Simulation summary

| formula | space group | case | theory | remark | result |
|---|---|---|---|---|---|
| AlN | - | iridium incorporated on the aluminum sublattice, M$_{tot}$ = 1 μ_B at q = +1, M$_{tot}$ = 2 μ_B at q = 0 | DFT (r2SCAN) | such energies were too low in their lab check | vertical photoluminescence energy for electron capture at charge +1 2.38 eV; vertical photoionisation energy for electron release from charge state 0 3.71 eV; vertical emission energy for recombination of a valence band hole with the defect in charge state 0 1.20 eV; vertical valence-band-to-defect transition energy, initial charge +1 2.53 eV |
| MgO | Fm-3m | Tc on Mg's site, net spin 1 μB at charge 0 and 0 μB at charge -1 | hybrid DFT (HSE06) | such energies were too low in their lab check | vertical photoluminescence energy for electron capture at charge 0 0.12 eV; vertical photoionisation energy for electron release from charge state -1 2.50 eV; vertical emission energy for recombination of a valence band hole with the defect in charge state -1 4.04 eV; vertical valence-band-to-defect transition energy, initial charge 0 6.42 eV |
| 4H-SiC | P6$_{3}$mc, no. 186 | silicon vacancy paired with arsenic incorporated on the silicon sublattice, Si_k–Si_k site pair, M(q = -1) = 2 μ_B, M(q = -2) = 1 μ_B | hybrid DFT (HSE06) | the spin is unsure; such energies were too low in their lab check | vertical photoluminescence energy for electron capture at charge -1 0.49 eV; vertical photoionisation energy for electron release from charge state -2 1.17 eV; vertical emission energy for recombination of a valence band hole with the defect in charge state -2 1.97 eV; vertical valence-band-to-defect transition energy, initial charge -1 2.65 eV |
| ZrSiO$_{4}$ | I4$_{1}$/amd, no. 141 | aluminum incorporated on the silicon sublattice, M$_{tot}$ = 1 μ_B at q = 0, M$_{tot}$ = 0 μ_B at q = -1 | hybrid DFT (HSE06) | the same atoms are lower as another defect; such energies were too low in their lab check | vertical photoluminescence energy for electron capture at charge 0 4.49 eV; vertical valence-band-to-defect transition energy, initial charge 0 1.97 eV |